Simulation summary

Formula; Space group; Theory; Result; measured
Ag2Co2US6; C2/m; r²SCAN; atomic volume 18 A^3/atom; -
monoclinic CuF2; P21/c; r²SCAN; "modulus of elasticity in shear 30.5 GPa; E-modulus 81.7 GPa; ν 0.34; density 4.90 g/cc; bulk modulus of elasticity 80.2 GPa; universal anisotropy index (5G_V/GR + KV/KR − 6) 2.5"; density = 4.85 g/cm³
K2LiBO3; C2; r²SCAN; "band gap pressure coefficient 142 meV/GPa; calculated V(dE_g/dV) -6.73 eV; calculated hydrostatic deformation potential of the lowest direct gap (dE/d ln V) -6.66 eV; bulk modulus of elasticity 47.5 GPa"; -
triclinic C13H17BrCl2N2OPtS; P-1; r²SCAN+rVV10; "4p orbital population per Br atom (occupied states) 5.0; occupied Br 4p band center relative to the valence band maximum -2.53 eV; 3p orbital population per Cl atom (occupied states) 5.6; occupied Cl 3p band center relative to the valence band maximum -1.58 eV"; -
tetragonal Na3Sr2F7; I4/mmm; r²SCAN; formation energy from the elements -3.2 eV per atom; -
orthorhombic Y2TeS2; Immm; r²SCAN+rVV10; "modulus of elasticity in shear 25.0 GPa; E-modulus 64.5 GPa; ν 0.29; density 4.11 g/cc; bulk modulus of elasticity 49.7 GPa; universal anisotropy index (5G_V/GR + KV/KR − 6) 1.8"; -
tetragonal YScAg; I4mm; r²SCAN; "yttrium electric field gradient (Vzz) -1.54 ×10²¹ V/m²; Y quadrupolar asymmetry parameter ηQ 0.00; scandium electric field gradient (Vzz) 1.11 ×10²¹ V/m²; Sc quadrupolar asymmetry parameter ηQ 0.00; magnitude of CQ(Sc) 5.90 MHz; highest nuclear quadrupole resonance frequency of scandium 1.26 MHz"; -
tetragonal Au6GaAl; I4/mmm; r²SCAN; "orbital-resolved DOS at EF for Au 5d (eV⁻¹ per Au atom) 0.10; orbital-resolved DOS at EF for Ga 4s (eV⁻¹ per Ga atom) 0.25; orbital-resolved DOS at EF for Ga 4p (eV⁻¹ per Ga atom) 0.33; orbital-resolved DOS at EF for Al 3p (eV⁻¹ per Al atom) 0.34"; -
Ag3Zn2; C2/m; r²SCAN; g(EF) 0.24 per eV per atom; -
hexagonal Ti3NiAl3Si2; P-62m; r²SCAN; "volume-normalized absorption cross section of a small nanosphere in water (400–700 nm) 12 μm²/μm³; volume-normalized absorption cross section of a small nanosphere in water (700–1350 nm) 4.8 μm²/μm³"; -
rhombohedral NbNi4Al3; R-3m; r²SCAN; g(EF) 0.58 per eV per atom; -
tetragonal Sr2YPt4Zn3; P-4m2; r²SCAN; "imaginary part of the interband dielectric function at 0.5 eV 53; imaginary part of the interband dielectric function at 0.75 eV 36; imaginary part of the interband dielectric function at 1 eV 26; imaginary part of the interband dielectric function at 1.25 eV 24; imaginary part of the interband dielectric function at 1.5 eV 25; imaginary part of the interband dielectric function at 2 eV 16"; -
tetragonal Cu2ZnO4; I4_1/amd; r²SCAN; "ratio of bulk modulus to shear modulus 2.41; longitudinal sound velocity vL 5.18 km s⁻¹; shear wave velocity 2.68 km s⁻¹; mean sound speed 3.00 km s⁻¹; Debye temperature (ΘD) 402 K; amorphous limit of the lattice thermal conductivity 1.2 W/mK"; -
tetragonal RbMnRuAs2; I-4m2; r²SCAN; "imaginary part of the interband dielectric function at 0.5 eV 13; imaginary part of the interband dielectric function at 0.75 eV 8.7; imaginary part of the interband dielectric function at 1 eV 9.2; imaginary part of the interband dielectric function at 1.25 eV 10; imaginary part of the interband dielectric function at 1.5 eV 12; imaginary part of the interband dielectric function at 2 eV 9.4"; -
tetragonal SrAu8Al4; I4/mmm; r²SCAN; calculated band-gap energy 0.0 eV; -
monoclinic SrYAlSe4; P2_1/m; r²SCAN+rVV10; formation energy from the elements -1.8 eV per atom; -
rhombohedral PbSiF6; R-3m; r²SCAN; valence-band separation Ev1 − Ev2 0.37 eV; -
trigonal AgMgCrCl6; P-31c; HSE; calculated band-gap energy 3.3 eV; -
rhombohedral Au2SbAs; R-3m; r²SCAN; "unscreened Drude plasma frequency ħω_p 8.15 eV; smallest eigenvalue of the unscreened plasma frequency tensor 7.57 eV; lowest bulk plasmon energy 9.82 eV; −ε1/ε2 at 633 nm 1.4; solar energy absorption of an opaque layer 17 %; T_lum (film thickness 10 nm) 19 %"; -
monoclinic Zr2TeSe2; C2/c; r²SCAN; "NN Zr–Se separation 2.67 Å; NN Zr–Te separation 2.93 Å"; -
triclinic C13H14N2O3; P-1; r²SCAN+rVV10 shifted to the HSE06 gap; "calculated E_onset − Eg 0.00 eV; absorption threshold for vertical transitions at α = 10 μm⁻¹ 3.13 eV; 589 nm absorption coefficient due to k-conserving transitions 0.00 per μm; limiting efficiency of a 0.5-micrometre-thick solar cell based on the direct absorption spectrum 3.3 %"; -
CsCr2Cl6; P-31m; HSE; max. abs. magnetic moment per Cr atom (within atomic spheres) 3.16 μB; -
tetragonal CaLaIn2; I4/mmm; r²SCAN; "Bader partial charge averaged over Ca sites 1.29 e; Bader partial charge averaged over La sites 1.23 e; Bader partial charge averaged over In sites -1.26 e"; -
tetragonal SrTiIr; P4/nmm; r²SCAN; "imaginary part of the interband dielectric function at 0.5 eV 22; imaginary part of the interband dielectric function at 0.75 eV 16; imaginary part of the interband dielectric function at 1 eV 15; imaginary part of the interband dielectric function at 1.25 eV 21; imaginary part of the interband dielectric function at 1.5 eV 20; imaginary part of the interband dielectric function at 2 eV 16"; -
orthorhombic Y2NiRh2Si3; Amm2; r²SCAN; "4d orbital population per Y atom (occupied states) 2.1; band center ε_4d − EF of occupied Y states -2.63 eV; 3d orbital population per Ni atom (occupied states) 8.9; band center ε_3d − EF of occupied Ni states -2.00 eV; 4d orbital population per Rh atom (occupied states) 8.4; band center ε_4d − EF of occupied Rh states -3.31 eV"; -
C12H20Cl2PdS2; P-1; r²SCAN+rVV10; valence-band separation Ev1 − Ev2 0.14 eV; -
AgZn2In; Cm; r²SCAN; "Bader partial charge averaged over Ag sites -0.34 e; Bader partial charge averaged over Zn sites 0.08 e; Bader partial charge averaged over In sites 0.18 e"; -
monoclinic Co2P2O7; C2/c; r²SCAN+U; ΔE to next VB (same spin) 0.12 eV; -
orthorhombic La3Ir3Si7; Amm2; r²SCAN; "bandwidth of hyperbolic dispersion 0.00 eV; average interband ε₂ between 800 and 2500 nm 36"; -
RbLiBeTe2; I-4m2; r²SCAN; band gap Eg neglecting spin-orbit coupling (r2SCAN) 2.57 eV; -
tetragonal Ca2Au5Ga2; P4/mmm; r²SCAN; DOS(EF) (with SOC) 0.31 per eV per atom; -
cubic MgCu3; Pm-3m; r²SCAN; atomic volume 13 A^3/atom; -